Calculated properties

| Compound | Case | Method | Remark | Result |
|---|---|---|---|---|
| α-FeSi2/Ga2AsSb (110) interface | - | r2SCAN with HSE06 band edges | this method failed a lab check: a barrier's change between two contacts on one III–V crystal; this method failed a lab check: a barrier's change between two nitrides or other such compounds on Si or Ge | n-SBH 0.29 eV; p-SBH 0.12 eV |
| cubic LaSb (100) deposited on hexagonal LiO (10-12) | - | r2SCAN+rVV10 with HSE06 band edges | this method failed a lab check: a barrier's change between two metals on one substrate | n-SBH 2.29 eV; p-SBH 2.08 eV |
| P4/mmm NbIr(101) on I4/mmm Ca4Bi2O(001) | - | r2SCAN+rVV10 with HSE06 band edges | this method failed a lab check: a barrier's change between two metals on one substrate | n-SBH 0.78 eV; p-SBH 0.15 eV |
| B2 ThTe (100) deposited on cubic BaZrO3 (100) | - | r2SCAN+rVV10 with HSE06 band edges | this method failed a lab check: a barrier's change between two metals on one substrate | n-SBH 0.65 eV; p-SBH 4.03 eV |
| Ti5Si3/CdSe (0001) interface | - | r2SCAN with HSE06 band edges | this method failed a lab check: a barrier's change between two contacts on one III–V crystal; this method failed a lab check: a barrier's change between two nitrides or other such compounds on Si or Ge | n-SBH -0.88 eV; p-SBH 2.29 eV |
| Ni4B3 on SiGe(001) | - | r2SCAN with HSE06 band edges | this method failed its lab check | n-SBH 0.72 eV; p-SBH 0.32 eV |
| NiZn/Ga2AsSb (110) interface | - | r2SCAN with HSE06 band edges | this method failed its lab check | n-SBH 0.12 eV; p-SBH 0.29 eV |
| AuAl2/GaSb (100) interface | - | r2SCAN with HSE06 band edges | this method failed a lab check: a barrier's change between two contacts on one III–V crystal; this method failed a lab check: a barrier's change between two nitrides or other such compounds on Si or Ge | n-SBH 0.48 eV; p-SBH 0.05 eV |
| CoSi2(001)/Si0.5Ge0.5(001) interface with N substituted for Ge or Si | 1.62 × 10¹⁴ atoms per square centimeter | HSE06 | another sort of site lies lower; an idealized interface; the same calculation in r2SCAN failed its lab check | Φ_Bn 0.60 eV; Schottky barrier height for holes 0.33 eV |
| Ta2C/InGaP2 (110) interface | - | r2SCAN with HSE06 band edges | this method failed its lab check | n-SBH 0.61 eV; p-SBH 1.13 eV |
| a-Hf0.9Si0.1O1.71N0.19 in contact with GaN | - | r2SCAN with hybrid band edges | a learned potential made the glass; this method failed a lab check: barrier for electrons | conduction band offset (Hf0.9Si0.1O1.71N0.19 minus GaN) 1.833 eV |
| monolayer SnSe2 supported on Sb (0001) | - | r2SCAN+rVV10 with HSE06 band edges | this method failed a lab check: a barrier's change between two contacts, against spectra | n-SBH 0.137 eV; p-SBH 1.298 eV |